First-principles data

| Formula | Symmetry | Case | Functional | Remark | Highest phonon wavenumber at q = 0 (without LO–TO splitting) [cm^-1] |
|---|---|---|---|---|---|
| BaLuO6I | P312 | (0001) in-plane biaxial strain of +3%, no out-of-plane cell relaxation | HSE | without LO-TO splitting | 691 |